First-principles data

The reaction Ru(chd)(CO)3 → Ru(chd)(CO)2* + CO (Ru(chd)(CO)3 = tricarbonyl(1,3-cyclohexadiene)ruthenium) at a full inhibitor layer of butanal (bound by butanal → C4H8O*; 0.9 per nm²) on non-crystalline Si3N4 with 4.3 surface NH2 and 4.3 surface NH per square nanometer (1.16 nm² cell, gas at 10 Pa) was studied in transition-state theory on HSE06-D3(BJ)//r2SCAN+rVV10 (remark: not checked against measurements; an unconfirmed saddle; its edge-sharing tetrahedra may be unusually reactive; one patch of a glass that a learned potential made; the slab has a lower form; with estimated vibrations), where its kB T² d ln k/dT for the reaction from the adsorbed state at 250 °C equals 1.69 eV, its log10 of the surface reaction rate constant relative to the adsorbed state, k in s⁻¹, T = 250 °C equals -3.2, its log10 of the reverse rate constant in s⁻¹ at 250 °C equals 4.1 and its log10 of the probability of reaction per gas-surface collision at 250 °C equals -13.6.